DFT results

| compound | symmetry | method | formation energy [eV/atom] |
|---|---|---|---|
| Sc₂TaN₃ | C2/m, #12 | r2SCAN | -1.9 |
| RbGdTi₂O₆ | Cmc2₁, #36 | HSE06 | -3.1 |
| Ca₂Zr₇O₁₆ | P1̄, #2 | r2SCAN | -3.7 |
| MgGaAlGeAs₄ | I4̄, #82 | r2SCANh | -0.5 |